Relaxed structures from a DFT study of Be on Al's site next to Te on As's site in AlAs (F-43m)

They can include metastable forms and reference structures, such as a clean host or a free molecule. Learned potentials proposed many of the starting structures, and made any amorphous part.

A periodic cell (Al127As127BeTe), relaxed in HSE06:
256
Lattice="-11.3653 11.3653 11.3653 11.3653 -11.3653 11.3653 11.3653 11.3653 -11.3653" pbc="T T T"
Al 11.263 8.435 -8.435
As 12.794 7.089 -7.089
As 9.917 9.962 -7.091
Al 11.359 5.67 -5.67
Al 8.508 8.524 -5.673
As 7.098 4.26 -4.26
As 12.788 4.257 -4.257
As 9.94 7.104 -4.261
As 7.095 9.948 -4.257
Al 5.671 2.841 -2.841
Al 11.364 2.838 -2.838
Al 17.052 2.838 -2.838
Al 8.518 5.681 -2.84
Al 14.207 5.681 -2.837
Al 5.676 8.522 -2.839
Al 11.361 8.521 -2.836
Al 8.523 11.366 -2.842
Al 5.684 14.205 -2.847
As 7.101 1.423 -1.423
As 12.787 1.419 -1.419
As 18.474 1.423 -1.423
As 4.245 4.248 -1.416
As 9.944 4.262 -1.421
As 15.628 4.261 -1.421
As 1.419 7.102 -1.421
As 7.096 7.099 -1.42
As 12.786 7.103 -1.42
As 4.259 9.945 -1.42
As 9.942 9.944 -1.42
As 7.103 12.786 -1.422
As 4.261 15.626 -1.425
Al 5.69 -0.002 0.002
Al 11.366 -0.001 0.001
Al 17.053 0.005 -0.005
Al 2.787 2.818 -0.029
Al 8.523 2.842 -0.001
Al 14.208 2.841 0.001
Al 5.67 5.675 -0.003
Al 11.364 5.683 0.001
Al 2.838 8.522 -0.001
Al 8.519 8.521 0
Al 0.001 11.365 0.001
Al 5.683 11.364 -0.001
Al 2.844 14.202 -0.004
Al 0.002 17.041 0.002
Te 1.341 -1.341 1.341
As 7.111 -1.419 1.419
As 12.786 -1.421 1.421
As 18.468 -1.418 1.418
As 4.274 1.448 1.403
As 9.946 1.424 1.421
As 15.629 1.421 1.419
As 1.418 4.262 1.418
As 7.109 4.27 1.418
As 12.786 4.263 1.42
As -1.421 7.102 1.419
As 4.26 7.103 1.42
As 9.946 7.106 1.42
As 1.421 9.945 1.421
As 7.102 9.945 1.421
As 4.262 12.785 1.42
As 1.419 15.62 1.419
Al 5.698 -2.838 2.838
Al 11.367 -2.842 2.842
Al 17.049 -2.836 2.836
Al 8.529 0.004 2.844
Al 14.208 0.001 2.838
Al 19.913 0.028 2.787
Al -0.029 2.817 2.787
Al 11.365 2.846 2.844
Al 17.053 2.842 2.838
Al 5.692 2.857 2.841
Al 2.836 5.681 2.836
Al 8.526 5.689 2.843
Al 14.207 5.684 2.842
Al -0.001 8.522 2.838
Al 5.682 8.524 2.841
Al 11.364 8.527 2.843
Al 2.842 11.363 2.842
Al 8.524 11.364 2.842
Al -0.004 14.202 2.844
Al 5.684 14.203 2.842
Al 2.838 17.033 2.838
Al 2.93 0.102 2.93
As 18.482 1.416 4.245
As -1.416 4.248 4.245
As 7.105 -4.263 4.262
As 12.785 -4.264 4.264
As 18.464 -4.262 4.262
As 4.276 -1.429 4.276
As 9.946 -1.42 4.262
As 15.627 -1.421 4.26
As 1.403 1.448 4.274
As 7.104 1.425 4.261
As 12.785 1.42 4.259
As 4.262 4.266 4.262
As 9.946 4.269 4.266
As 15.629 4.261 4.259
As 1.421 7.103 4.26
As 7.104 7.107 4.263
As 12.786 7.105 4.262
As -1.42 9.945 4.259
As 4.264 9.945 4.264
As 9.944 9.946 4.263
As 1.42 12.785 4.262
As 7.104 12.786 4.263
As -1.425 15.626 4.261
As 4.263 15.626 4.263
Al 5.684 -5.684 5.684
Al 11.367 -5.688 5.688
Al 17.044 -5.683 5.683
Al 2.838 -2.838 5.698
Al 8.528 -2.842 5.684
Al 14.207 -2.841 5.682
Al 0.002 -0.002 5.69
Al 5.695 0.006 5.695
Al 11.367 0.001 5.683
Al 17.055 0.002 5.67
Al -2.841 2.841 5.671
Al 8.525 2.847 5.684
Al 14.208 2.839 5.676
Al 2.841 2.857 5.692
Al -0.003 5.675 5.67
Al 5.683 5.687 5.683
Al 11.363 5.695 5.69
Al -2.839 8.522 5.676
Al 2.841 8.523 5.681
Al 8.523 8.528 5.688
Al -0.001 11.364 5.682
Al 5.688 11.364 5.688
Al -2.847 14.205 5.684
Al 2.842 14.203 5.684
As 7.103 -7.103 7.103
As 12.78 -7.111 7.111
As 4.263 -4.263 7.105
As 9.945 -4.263 7.104
As 15.624 -4.264 7.104
As 1.419 -1.419 7.111
As 7.108 -1.422 7.108
As 12.786 -1.421 7.102
As -1.423 1.422 7.101
As 4.261 1.425 7.104
As 9.944 1.421 7.103
As 15.631 1.419 7.096
As -4.26 4.26 7.098
As 1.418 4.27 7.109
As 7.105 4.267 7.105
As 12.783 4.257 7.095
As -1.42 7.099 7.096
As 4.263 7.106 7.104
As 9.949 7.12 7.117
As -4.257 9.948 7.095
As 1.421 9.945 7.102
As 7.111 9.95 7.111
As -1.421 12.786 7.103
As 4.263 12.786 7.104
Al 11.379 -8.547 8.547
Al 8.527 -5.687 8.527
Al 14.203 -5.688 8.523
Al 5.684 -2.842 8.528
Al 11.366 -2.843 8.524
Al 2.844 0.004 8.529
Al 8.527 0.001 8.527
Al 14.209 0 8.519
Al -0.001 2.842 8.523
Al 5.684 2.847 8.525
Al 11.365 2.842 8.523
Al -2.84 5.681 8.518
Al 2.843 5.689 8.526
Al 8.524 5.694 8.524
Al 14.206 5.673 8.508
Al -5.673 8.524 8.508
Al 0 8.521 8.519
Al 5.688 8.528 8.523
Al 11.337 8.578 8.548
Al -2.842 11.366 8.523
Al 2.842 11.364 8.524
Al 8.547 11.352 8.547
As 9.942 -7.109 9.942
As 7.104 -4.263 9.945
As 4.262 -1.42 9.946
As 9.946 -1.421 9.946
As 1.421 1.424 9.946
As 7.103 1.421 9.944
As 12.786 1.42 9.942
As -1.421 4.262 9.944
As 4.266 4.269 9.946
As 9.943 4.264 9.943
As -4.261 7.104 9.94
As 1.42 7.106 9.945
As 7.117 7.12 9.949
As 12.768 7.091 9.917
As -1.42 9.944 9.942
As 4.263 9.946 9.944
As -7.091 9.962 9.917
As 12.695 -10.01 10.01
As 10.01 10.035 10.01
Be 11.242 -11.242 11.241
Al -8.435 8.435 11.263
Al 8.548 8.578 11.337
Al 8.547 -8.547 11.379
Al 5.688 -5.688 11.367
Al 11.36 -5.688 11.36
Al 2.842 -2.843 11.367
Al 8.524 -2.843 11.366
Al 0.001 -0.001 11.366
Al 5.683 0.001 11.367
Al -2.838 2.838 11.364
Al 2.844 2.846 11.365
Al 8.523 2.842 11.365
Al -5.67 5.67 11.359
Al 0.001 5.683 11.364
Al 5.69 5.695 11.363
Al -2.836 8.521 11.361
Al 2.843 8.527 11.364
As 10.01 -10.01 12.695
As 7.111 -7.111 12.78
As 4.264 -4.264 12.785
As 1.421 -1.421 12.786
As 7.102 -1.421 12.786
As -1.419 1.419 12.786
As 4.259 1.42 12.785
As 9.942 1.42 12.786
As -4.257 4.257 12.787
As 1.421 4.263 12.786
As 7.095 4.257 12.783
As -7.089 7.089 12.794
As -1.42 7.103 12.786
As 4.262 7.105 12.786
As 9.917 7.091 12.768
Al 8.523 -5.688 14.203
Al 5.682 -2.841 14.207
Al 2.838 0.001 14.208
Al 8.519 0 14.209
Al 0.001 2.841 14.208
Al 5.676 2.839 14.208
Al -2.837 5.681 14.207
Al 2.842 5.684 14.207
Al 8.508 5.673 14.206
As 7.104 -4.264 15.624
As 4.26 -1.421 15.627
As 1.419 1.421 15.629
As 7.096 1.42 15.631
As -1.421 4.261 15.628
As 4.259 4.261 15.629
Al 5.683 -5.683 17.044
Al 2.836 -2.836 17.049
Al -0.005 0.005 17.053
Al 5.67 0.002 17.055
Al -2.838 2.838 17.052
Al 2.838 2.842 17.053
As 4.262 -4.262 18.464
As 1.418 -1.418 18.468
As -1.423 1.423 18.474
As 4.245 1.416 18.482
Al 2.787 0.028 19.913

A periodic cell (Al127As127BeTe), relaxed in DD-r2SCAN (12.1% exact exchange):
256
Lattice="-11.3351 11.3351 11.3351 11.3351 -11.3351 11.3351 11.3351 11.3351 -11.3351" pbc="T T T"
Al 11.232 8.41 -8.41
As 12.76 7.069 -7.068
As 9.891 9.935 -7.071
Al 11.328 5.654 -5.653
Al 8.485 8.502 -5.657
As 7.079 4.249 -4.249
As 12.753 4.245 -4.245
As 4.247 7.083 -4.249
As 9.913 7.085 -4.249
As 7.075 9.921 -4.245
Al 5.656 2.833 -2.833
Al 11.333 2.83 -2.829
Al 17.006 2.831 -2.831
Al 8.495 5.665 -2.832
Al 14.169 5.666 -2.829
Al 5.661 8.5 -2.831
Al 11.331 8.499 -2.829
Al 8.5 11.335 -2.834
Al 5.669 14.167 -2.839
As 7.082 1.419 -1.418
As 12.752 1.415 -1.415
As 18.423 1.419 -1.419
As 4.234 4.238 -1.412
As 9.917 4.251 -1.417
As 15.586 4.25 -1.416
As 1.415 7.083 -1.417
As 7.077 7.081 -1.415
As 12.751 7.084 -1.416
As 4.247 9.919 -1.415
As 9.915 9.918 -1.416
As 7.083 12.752 -1.417
As 4.25 15.585 -1.421
Al 5.674 -0.002 0.002
Al 11.335 -0.001 0.001
Al 17.007 0.005 -0.005
Al 2.781 2.811 -0.027
Al 8.5 2.834 0
Al 14.169 2.834 0.001
Al 5.655 5.661 -0.002
Al 11.334 5.667 0.002
Al 2.83 8.5 -0.001
Al 8.496 8.499 0
Al 0 11.334 0.001
Al 5.667 11.334 -0.001
Al 2.836 14.164 -0.004
Al 0.001 16.995 0.002
Te 1.341 -1.342 1.342
As 7.091 -1.415 1.416
As 12.751 -1.417 1.418
As 18.419 -1.414 1.414
As 4.263 1.444 1.401
As 9.919 1.42 1.417
As 15.586 1.418 1.416
As 1.413 4.251 1.414
As 7.09 4.259 1.414
As 12.751 4.252 1.417
As -1.418 7.083 1.416
As 4.248 7.084 1.417
As 9.919 7.087 1.417
As 1.417 9.918 1.418
As 7.083 9.918 1.417
As 4.25 12.751 1.417
As 1.415 15.578 1.416
Al 5.682 -2.831 2.831
Al 11.337 -2.835 2.835
Al 17.004 -2.829 2.829
Al 8.506 0.004 2.837
Al 14.17 0.001 2.831
Al 19.858 0.027 2.781
Al -0.028 2.811 2.781
Al 5.678 2.85 2.834
Al 11.335 2.838 2.836
Al 17.007 2.834 2.831
Al 2.828 5.666 2.829
Al 8.503 5.674 2.836
Al 14.168 5.669 2.835
Al -0.001 8.5 2.831
Al 5.666 8.501 2.834
Al 11.334 8.504 2.836
Al 2.834 11.333 2.835
Al 8.501 11.334 2.835
Al -0.005 14.164 2.837
Al 5.669 14.165 2.835
Al 2.83 16.987 2.831
Al 2.924 0.102 2.925
As 15.585 -1.417 4.249
As 12.751 1.416 4.248
As 18.432 1.412 4.235
As -1.413 4.238 4.235
As 15.587 4.249 4.248
As -4.25 7.083 4.248
As 1.416 7.084 4.249
As -1.416 9.919 4.248
As 7.085 -4.251 4.252
As 12.751 -4.252 4.253
As 18.415 -4.251 4.251
As 4.266 -1.425 4.267
As 9.919 -1.417 4.251
As 1.4 1.444 4.264
As 7.085 1.421 4.251
As 4.25 4.255 4.251
As 9.919 4.257 4.255
As 7.085 7.087 4.252
As 12.751 7.086 4.251
As 4.252 9.919 4.253
As 9.917 9.919 4.252
As 1.416 12.751 4.251
As 7.084 12.752 4.252
As -1.422 15.585 4.251
As 4.251 15.584 4.252
Al 5.669 -5.669 5.669
Al 11.336 -5.672 5.672
Al 16.998 -5.668 5.669
Al 2.83 -2.831 5.683
Al 8.505 -2.834 5.669
Al 14.169 -2.834 5.667
Al 0.001 -0.002 5.675
Al 5.681 0.006 5.682
Al 11.336 0.001 5.668
Al 17.009 0.002 5.656
Al -2.834 2.833 5.656
Al 2.833 2.85 5.678
Al 8.503 2.839 5.67
Al 14.17 2.831 5.662
Al -0.003 5.661 5.656
Al 5.668 5.672 5.669
Al 11.332 5.679 5.675
Al -2.832 8.5 5.662
Al 2.833 8.501 5.667
Al 8.5 8.505 5.673
Al -0.001 11.334 5.668
Al 5.672 11.333 5.672
Al -2.84 14.167 5.67
Al 2.834 14.165 5.669
As 7.083 -7.084 7.084
As 12.746 -7.091 7.091
As 4.251 -4.251 7.086
As 9.918 -4.252 7.085
As 1.415 -1.415 7.092
As 7.09 -1.419 7.09
As 12.751 -1.417 7.084
As -1.419 1.419 7.083
As 4.25 1.421 7.086
As 9.917 1.418 7.084
As 15.589 1.416 7.078
As -4.249 4.249 7.08
As 12.748 4.245 7.076
As 1.413 4.259 7.091
As 7.086 4.256 7.087
As -1.416 7.081 7.078
As 4.251 7.087 7.086
As 9.922 7.1 7.098
As -4.245 9.921 7.076
As 1.416 9.918 7.084
As 7.09 9.923 7.091
As -1.418 12.752 7.084
As 4.251 12.752 7.085
Al 11.347 -8.522 8.522
Al 8.504 -5.672 8.504
Al 14.165 -5.673 8.501
Al 5.669 -2.834 8.506
Al 11.336 -2.835 8.502
Al 2.836 0.004 8.506
Al 8.505 0.001 8.506
Al 14.171 0 8.497
Al -0.001 2.834 8.501
Al 5.669 2.839 8.503
Al 11.334 2.834 8.501
Al -2.833 5.665 8.496
Al 2.835 5.674 8.504
Al 8.501 5.679 8.502
Al 14.168 5.657 8.485
Al -5.658 8.502 8.485
Al 0 8.499 8.497
Al 5.672 8.505 8.501
Al 11.307 8.554 8.524
Al -2.835 11.335 8.501
Al 2.834 11.334 8.502
Al 8.521 11.322 8.522
As 9.915 -7.089 9.916
As 7.084 -4.252 9.919
As 4.25 -1.417 9.919
As 9.919 -1.418 9.92
As 1.416 1.42 9.92
As 7.083 1.418 9.918
As 12.752 1.416 9.916
As -1.418 4.251 9.918
As 4.254 4.257 9.92
As 9.916 4.252 9.917
As -4.25 7.085 9.914
As 1.416 7.087 9.92
As 7.097 7.1 9.923
As 12.735 7.071 9.891
As -7.072 9.935 9.891
As -1.416 9.918 9.916
As 4.251 9.919 9.918
As 12.665 -9.978 9.978
As 9.977 10.004 9.978
Be 11.203 -11.204 11.204
Al -8.411 8.41 11.233
Al 8.521 -8.522 11.348
Al 5.672 -5.672 11.337
Al 11.329 -5.672 11.33
Al 2.834 -2.835 11.337
Al 8.501 -2.835 11.336
Al 0 -0.001 11.336
Al 5.667 0.001 11.337
Al -2.83 2.83 11.334
Al 2.835 2.838 11.336
Al 8.5 2.834 11.335
Al -5.654 5.654 11.329
Al 0.001 5.667 11.334
Al 5.674 5.679 11.333
Al -2.83 8.499 11.331
Al 2.835 8.504 11.335
Al 8.523 8.554 11.308
As 9.977 -9.978 12.666
As 7.09 -7.091 12.747
As 7.075 4.245 12.749
As 9.891 7.071 12.736
As 4.252 -4.252 12.752
As 1.417 -1.417 12.752
As 7.083 -1.417 12.752
As -1.416 1.415 12.753
As 4.247 1.416 12.752
As 9.915 1.416 12.752
As -4.246 4.245 12.754
As 1.416 4.252 12.752
As -7.069 7.069 12.761
As -1.416 7.084 12.752
As 4.25 7.086 12.752
Al 8.5 -5.673 14.166
Al 5.666 -2.834 14.17
Al 2.83 0.001 14.171
Al 8.496 0 14.171
Al 0 2.834 14.17
Al 5.661 2.831 14.171
Al -2.83 5.666 14.17
Al 2.834 5.669 14.169
Al 8.485 5.657 14.169
As 4.248 -1.417 15.586
As 1.415 1.418 15.587
As 7.077 1.416 15.59
As 4.247 4.249 15.587
As -1.417 4.25 15.587
Al 5.668 -5.668 16.999
Al 2.828 -2.829 17.005
Al -0.006 0.005 17.008
Al 5.655 0.002 17.01
Al -2.832 2.831 17.007
Al 2.83 2.834 17.008
As 4.25 -4.251 18.416
As 1.413 -1.414 18.419
As -1.42 1.419 18.424
As 4.234 1.412 18.433
Al 2.781 0.027 19.859

A periodic cell (Al127As127BeTe), relaxed in r2SCAN:
256
Lattice="-11.3575 11.3575 11.3575 11.3575 -11.3575 11.3575 11.3575 11.3575 -11.3575" pbc="T T T"
Al 11.254 8.426 -8.426
As 12.785 7.082 -7.082
As 9.91 9.955 -7.085
Al 11.35 5.665 -5.664
Al 8.501 8.518 -5.668
As 7.093 4.257 -4.257
As 12.778 4.253 -4.253
As 4.255 7.097 -4.258
As 9.933 7.098 -4.258
As 7.089 9.941 -4.253
Al 5.667 2.839 -2.839
Al 11.356 2.835 -2.835
Al 17.04 2.837 -2.836
Al 8.512 5.677 -2.837
Al 14.197 5.677 -2.835
Al 5.672 8.517 -2.837
Al 11.353 8.515 -2.834
Al 8.517 11.358 -2.839
Al 5.68 14.195 -2.845
As 7.096 1.421 -1.421
As 12.777 1.418 -1.418
As 18.46 1.422 -1.422
As 4.242 4.246 -1.415
As 9.937 4.259 -1.42
As 15.617 4.259 -1.419
As 1.418 7.097 -1.42
As 7.091 7.095 -1.418
As 12.776 7.098 -1.418
As 4.256 9.938 -1.418
As 9.935 9.938 -1.418
As 7.097 12.777 -1.42
As 4.258 15.615 -1.424
Al 5.685 -0.002 0.002
Al 11.358 -0.001 0.001
Al 17.04 0.005 -0.005
Al 2.786 2.817 -0.027
Al 8.517 2.84 0
Al 14.197 2.839 0.001
Al 5.666 5.672 -0.002
Al 11.356 5.679 0.002
Al 2.836 8.516 -0.001
Al 8.513 8.516 0
Al 0 11.357 0.001
Al 5.678 11.356 -0.001
Al 2.841 14.192 -0.004
Al 0.001 17.029 0.002
Te 1.343 -1.343 1.343
As 7.105 -1.418 1.418
As 12.777 -1.42 1.42
As 18.455 -1.417 1.417
As 4.272 1.447 1.403
As 9.938 1.422 1.42
As 15.617 1.42 1.419
As 1.416 4.259 1.417
As 7.104 4.268 1.417
As 12.777 4.26 1.42
As -1.421 7.097 1.419
As 4.257 7.098 1.42
As 9.938 7.101 1.419
As 1.42 9.938 1.42
As 7.097 9.938 1.42
As 4.259 12.776 1.42
As 1.418 15.609 1.418
Al 5.694 -2.837 2.837
Al 11.359 -2.84 2.841
Al 17.038 -2.835 2.835
Al 8.522 0.004 2.842
Al 14.198 0.001 2.837
Al 19.898 0.028 2.787
Al -0.028 2.817 2.787
Al 11.357 2.844 2.842
Al 17.041 2.84 2.836
Al 5.689 2.856 2.839
Al 2.834 5.677 2.835
Al 8.52 5.685 2.841
Al 14.196 5.68 2.84
Al -0.001 8.516 2.837
Al 5.677 8.518 2.84
Al 11.356 8.521 2.841
Al 2.84 11.355 2.841
Al 8.517 11.356 2.841
Al -0.005 14.192 2.842
Al 5.68 14.193 2.84
Al 2.836 17.021 2.837
Al 2.931 0.103 2.932
As 18.468 1.415 4.243
As -1.416 4.246 4.243
As 7.099 -4.26 4.26
As 12.776 -4.261 4.261
As 18.451 -4.259 4.259
As 4.275 -1.428 4.275
As 9.938 -1.419 4.26
As 15.616 -1.42 4.257
As 1.402 1.447 4.273
As 7.099 1.424 4.259
As 12.776 1.419 4.256
As 4.259 4.263 4.259
As 9.938 4.266 4.263
As 15.617 4.258 4.256
As -4.259 7.097 4.256
As 1.419 7.098 4.258
As 7.099 7.102 4.261
As 12.776 7.1 4.26
As -1.419 9.938 4.256
As 4.26 9.938 4.261
As 9.937 9.939 4.261
As 1.419 12.776 4.26
As 7.098 12.777 4.261
As -1.424 15.615 4.259
As 4.259 15.615 4.26
Al 5.68 -5.68 5.681
Al 11.359 -5.683 5.684
Al 17.032 -5.68 5.68
Al 2.836 -2.836 5.694
Al 8.522 -2.84 5.681
Al 14.197 -2.839 5.678
Al 0.001 -0.002 5.686
Al 5.692 0.006 5.693
Al 11.358 0.001 5.679
Al 17.043 0.003 5.667
Al -2.84 2.839 5.668
Al 8.519 2.845 5.681
Al 14.198 2.837 5.673
Al 2.839 2.856 5.69
Al -0.003 5.672 5.667
Al 5.679 5.683 5.68
Al 11.354 5.691 5.686
Al -2.838 8.517 5.673
Al 2.839 8.518 5.678
Al 8.517 8.522 5.684
Al -0.002 11.356 5.679
Al 5.683 11.356 5.684
Al -2.845 14.195 5.681
Al 2.839 14.193 5.681
As 7.097 -7.098 7.098
As 12.771 -7.105 7.105
As 4.259 -4.26 7.1
As 9.937 -4.26 7.099
As 1.417 -1.418 7.106
As 7.104 -1.422 7.105
As 12.777 -1.42 7.098
As -1.422 1.421 7.097
As 4.258 1.424 7.1
As 9.937 1.42 7.098
As 15.62 1.419 7.092
As -4.258 4.257 7.094
As 1.416 4.268 7.105
As 7.1 4.264 7.101
As 12.774 4.253 7.09
As -1.419 7.095 7.092
As 4.26 7.102 7.1
As 9.942 7.114 7.112
As -4.254 9.941 7.09
As 1.419 9.938 7.098
As 7.104 9.943 7.105
As -1.421 12.777 7.098
As 4.26 12.777 7.099
Al 11.37 -8.539 8.539
Al 8.52 -5.683 8.521
Al 14.193 -5.684 8.518
Al 5.68 -2.84 8.523
Al 11.358 -2.841 8.518
Al 2.841 0.004 8.523
Al 8.522 0.001 8.522
Al 14.199 0 8.514
Al -0.001 2.84 8.518
Al 5.68 2.845 8.52
Al 11.357 2.84 8.518
Al -2.838 5.677 8.513
Al 2.84 5.685 8.521
Al 8.518 5.69 8.519
Al 14.196 5.668 8.502
Al -5.669 8.518 8.502
Al 0 8.516 8.514
Al 5.683 8.522 8.518
Al 11.329 8.571 8.541
Al 8.538 11.345 8.539
Al -2.84 11.358 8.518
Al 2.84 11.356 8.518
As 9.935 -7.103 9.936
As 7.098 -4.26 9.938
As 4.259 -1.419 9.939
As 9.939 -1.42 9.94
As 1.419 1.422 9.939
As 7.097 1.42 9.938
As 12.777 1.419 9.935
As -1.421 4.259 9.937
As 4.262 4.266 9.939
As 9.935 4.261 9.936
As -4.258 7.098 9.934
As 1.418 7.101 9.939
As 7.111 7.114 9.943
As 12.76 7.085 9.911
As -1.419 9.938 9.935
As 4.26 9.939 9.937
As -7.086 9.955 9.911
As 12.689 -9.998 9.999
As 9.998 10.025 9.999
Be 11.225 -11.226 11.226
Al -8.427 8.426 11.255
Al 8.54 8.571 11.33
Al 8.538 -8.539 11.371
Al 5.683 -5.683 11.359
Al 11.352 -5.683 11.353
Al 2.84 -2.84 11.36
Al 8.517 -2.841 11.359
Al 0 -0.001 11.359
Al 5.678 0.001 11.359
Al -2.836 2.835 11.357
Al 2.841 2.844 11.358
Al 8.517 2.84 11.357
Al -5.665 5.665 11.351
Al 0.001 5.679 11.357
Al 5.685 5.691 11.355
Al -2.835 8.515 11.354
Al 2.841 8.521 11.357
As 9.998 -9.998 12.69
As 7.104 -7.105 12.772
As 4.26 -4.261 12.777
As 1.42 -1.42 12.778
As 7.097 -1.42 12.778
As -1.419 1.418 12.778
As 4.255 1.419 12.777
As 9.935 1.419 12.778
As -4.254 4.253 12.779
As 1.419 4.26 12.777
As 7.089 4.253 12.775
As -7.083 7.082 12.786
As -1.419 7.098 12.777
As 4.259 7.1 12.777
As 9.91 7.085 12.761
Al 8.517 -5.684 14.194
Al 5.677 -2.839 14.198
Al 2.836 0.001 14.199
Al 8.513 0 14.2
Al 0.001 2.839 14.198
Al 5.672 2.837 14.199
Al -2.836 5.677 14.198
Al 2.839 5.68 14.197
Al 8.501 5.668 14.197
As 4.257 -1.42 15.617
As 1.418 1.42 15.618
As 7.091 1.419 15.621
As -1.42 4.259 15.618
As 4.255 4.258 15.618
Al 5.679 -5.68 17.032
Al 2.834 -2.835 17.038
Al -0.006 0.005 17.041
Al 5.666 0.002 17.043
Al -2.837 2.837 17.041
Al 2.835 2.84 17.042
As 4.258 -4.259 18.452
As 1.416 -1.417 18.456
As -1.423 1.422 18.461
As 4.242 1.415 18.469
Al 2.786 0.028 19.899
